First-principles data

Q: What does rev-vdW-DF2 give for CH3C(CH)OH(ads) on Cu(111)?
A: The nearest-neighbour C_ads–Cu_surf distance is 2.04 Å, the largest C-H bond length inside the adsorbate is 1.12 Å, the longest C-C bond length in the adsorbate is 1.50 Å, the r(C–O) within the adsorbate is 1.34 Å and the r(O–H) within the adsorbate is 0.99 Å.